DFT results

PBE run on ZrV3Si2Ge2 [Pm] finished: computed band gap = 0.0 eV